According to r2SCAN with HSE06 band edges, Co at a substitutional site in diamond-cubic Ge (space group Fd-3m) (remark: an unsure finite-size correction; this method missed its lab check on levels) has a zero-phonon line energy E_ZPL for capture of an electron by the defect with charge 0 of 0.54 eV.
At the ωB97M-V/SMD//B3LYP-D4 level, the aqueous cleavage of the Si-O bond of Si(OH)-O at a corner of the prism Si6O9, on the edge between its two triangles, whose other corners bear H (a cluster model of SiO2) by water (3 additional explicit water molecules, pure water, associative mechanism) (remark: this method missed its lab check) shows a ΔE‡_elec(gas) contribution to ΔG‡ (25 °C) of 63.6 kJ mol⁻¹, an implicit solvation contribution to the free energy barrier at 25 °C of -16.2 kJ mol⁻¹, a ΔZPE‡ at 25 °C of 0.5 kJ mol⁻¹, a thermal contribution to the activation enthalpy (excluding zero-point energy) at 25 °C of -2.5 kJ mol⁻¹ and a -TΔS term in the Gibbs free energy barrier at 25 °C of 50.9 kJ mol⁻¹.
At the r2SCAN+rVV10//rev-vdW-DF2 level, the surface reaction *BF → *B + *F on the Mo(321) surface already carrying 23.4 boron atoms per nm² (1.11 nm² surface supercell) (remark: not checked against measurements; the surface itself rearranges; the layer rearranges into a lower form than its reference; the layer has a lower arrangement that the search missed) shows a ΔE of reaction with adsorbates at infinite separation of 0.61 eV.
At the rev-vdW-DF2 level, N₂H₄ on the bare NiAl(110) surface (not dissociated, surface concentration 1.08E14 cm-2) (remark: the same calculation in r2SCAN+rVV10 missed its lab check) shows an E_ads (negative for stable adsorption) of -1.07 eV.
At the scalar-relativistic ωB97M-V level, the hydrogen–fluorine neutral-atom pair in isolation (lowest electronic state found, head-on collision, vs. center-of-mass energy) (remark: not checked against measurements) shows a closest-approach distance at 1 eV of 0.609 angstrom, a closest-approach distance at 3 eV of 0.582 angstrom, a closest-approach distance at 10 eV of 0.519 angstrom, a closest-approach distance at 30 eV of 0.4233 angstrom, a closest-approach distance at 100 eV of 0.2944 angstrom and a closest-approach distance at 300 eV of 0.1784 angstrom.
At the HSE06 on r2SCAN geometries level, a Ga atom (bonded to 5 O; 2.59 Å from the defect) at interstitial H (charge -1; as a hydroxyl; nearest metals Zn at 2.5 Å, Ga at 2.6 Å, In at 2.7 Å, Zn at 2.8 Å and Ga at 3.0 Å) in amorphous InGaZnO4 of low density (5.53 g/cm³) (remark: such values missed their lab check; a learned potential made the glass; the structure isn't a minimum in HSE06; metals trap two of the electrons, and in HSE06 such forms are almost never as stable as charge +1; includes a lasting rearrangement of the glass) shows a C_Q(⁷¹Ga) of -19.2 MHz.
According to transition-state theory on rev-vdW-DF2//r2SCAN+rVV10, the reaction [C2H3O2]* + Hf(OiPr)4 → OiPr* + [C2H3O2]Hf(OiPr)3* (Hf(OiPr)4 = tetraisopropoxohafnium) at a full inhibitor layer of acetic acid (bound by AcOH → C2H3O2* + ½ H2; 7.4 per nm²), less one molecule per cell, on clean W(110) surface (supercell area 1.48 nm², p_gas = 10 Pa) (remark: not checked against measurements; from a constrained structure, not a true saddle; with estimated vibrations) has a lg(k/s⁻¹) for the reaction starting from the adsorbed state, 250 °C of -34.5.
According to r²SCAN, Al on Si's site next to a vacancy of Si in diamond cubic Si (space group Fd-3m) (net spin 2 μB at charge -1 and 1 μB at charge -2) (remark: the spin is unsure; it has rearranged away from the named sites; such values missed their lab check) has a lattice relaxation energy in charge state -1, starting from the relaxed structure of charge state -2 of 0.03 eV, a S_HR in charge state -1, from the geometry of charge state -2 of 1.3, an effective mode energy in charge state -1, one-dimensional -1/-2 configuration coordinate of 26 meV, a lattice relaxation energy in charge state -2, starting from the relaxed structure of charge state -1 of 0.03 eV, a S_HR in charge state -2, from the geometry of charge state -1 of 1.2 and an effective mode energy in charge state -2, one-dimensional -1/-2 configuration coordinate of 26 meV.
At the PBE0-D3(BJ)/SMD//B3LYP-D4 level, Si-Si bond cleavage in Si(SiH₃)₂(OH)-SiH₃ (a cluster model of silicon) by H₃PO₄ in aqueous solution (direct mechanism with no adduct intermediate, 3 additional explicit waters, etchant concentration 1 mol/L) (remark: this method missed its lab check) shows a Gibbs free energy of the reactant complex relative to the separated reactants at 25 °C of 12.4 kJ mol⁻¹, a Gibbs energy of the transition state relative to the separated reactants (Si-O forms, Si-Si breaks and H transfer, 25 °C) of 120.7 kJ/mol and a G_rel of the product complex (25 °C, reference: infinitely separated reactants) of -56.6 kJ mol⁻¹.
At the binary-encounter-Bethe (BEB) theory on Hartree-Fock orbitals with an ωB97M-V threshold level, gaseous AlH3(PH3) (name: trihydrido(phosphine)aluminium) (remark: not checked against measurements) shows a maximum total electron ionization cross section σ_max of 9.44 Å² and an electron energy at the ionization cross section maximum of 57 eV.
According to scalar-relativistic MP2, the oxygen–germanium neutral-atom pair in isolation (lowest electronic state found, head-on collision, vs. center-of-mass energy) (remark: not checked against measurements) has a closest-approach distance at 1 eV of 1.233 angstrom, a closest-approach distance at 3 eV of 1.203 angstrom, a closest-approach distance at 10 eV of 1.127 angstrom, a closest-approach distance at 30 eV of 1.001 angstrom, a closest-approach distance at 100 eV of 0.804 angstrom and a closest-approach distance at 300 eV of 0.591 angstrom.
According to PBEsol, the band of the wag of NH2 bonded to N (mixed with the N-N stretch of NH2 bonded to N; one mode per cell) at the reacting site after the step N-MoF5* + N2H4 → N-MoF4(NHNH2)* + HF (earlier: MoF6 binds at N-H and loses F as HF; one surface proton had also moved) on β-Si₃N₄(0001) with 6.0 NH₂/nm² and 6.0 NH/nm² (1.5 nm² supercell) (remark: not checked against measurements; the product may have lower forms; rough, from few k-points) has an infrared intensity per cell, sum of the two in-plane polarizations of 8.1 km/mol.
At the CCSD(T)//ωB97X-D3(BJ) level, the gas-phase dissociation 1,4-C6H4(NH2)2 → C6H6N (SMILES Nc1cc[c]cc1) + NH2 (parent molecule: 1,4-diaminobenzene) (remark: not checked against measurements) shows a 0 K bond dissociation energy of 4.37 eV.
According to r2SCAN+rVV10, polar orthorhombic (Pca21) ZrO2 with Ge on 3.12% of the cation sites and uncompensated vacancies on 1.56% of the O sites (stress-free, one quasi-random Zr31GeO63 cell, uniform polarization reversal with oxygen crossing the cation planes, through Pbcm) has a saddle-point volume per cation site of 33.17 Å³ and a calculated band gap (at the transition state) of 3.04 eV.
At the transition-state theory on HSE06-D3(BJ)//r2SCAN+rVV10 level, the reaction O-H* + Ru(EtCp)2 → O-Ru(EtCp)* + EtCpH (Ru(EtCp)2 = bis(ethylcyclopentadienyl)ruthenium) at a full inhibitor layer of ethanol (bound by EtOH + OH* → C2H5O* + H2O; 4.1 per nm²), less one molecule per cell, on OH-terminated amorphous TiO₂ (4.1 OH nm⁻²) (supercell area 1.46 nm², p_gas = 10 Pa) (remark: not checked against measurements; one patch of a glass that a learned potential made; the separated products may be too high; with estimated vibrations) shows an activation energy from the local Arrhenius slope for gaseous product desorption at 250 °C of 1.27 eV and a log10 of the rate coefficient for desorption of the gaseous product in s⁻¹ at 250 °C of 6.1.
At the RPBE//r2SCAN+rVV10 level, the reaction HCl(g) → HCl(surface, split or whole) on aminated monoclinic HfO2(001), with 3.8 bridging NH2 and 3.8 bridging OH per nm², after adsorbing 3.8 HCl per nm² (1.05 nm² cell) (remark: not checked against measurements; a rebuilt layer, which a real surface needn't reach; the starting surface has a lower form) shows an average reaction energy from zero to this coverage of -1.05 eV and an average reaction energy from 1.9 per nm² to this coverage of -0.52 eV.